Calculated properties

## Pt3Ag2Cu [P-3m1]
HSE12s results
density of states within about 0.2 eV of the Fermi energy: 0.306 states/eV per atom
Hill-averaged shear modulus GH: 62.62 GPa
Hill-averaged Young's modulus: 168.2 GPa
single-crystal elastic constant C11: 319.5 GPa
single-crystal elastic constant C12: 124.2 GPa
single-crystal elastic constant C13: 114.5 GPa

## Ru2Co2Ni [P2/m, #10], -3% biaxial strain in the (001) plane, other dimensions held
PBEsol+SOC results
density of states within about 0.2 eV of the Fermi energy: 1.247 states/eV per atom
maximum spin magnetic moment on a single atom: 1.678 μB
largest orbital moment magnitude on any atom: 0.073 μB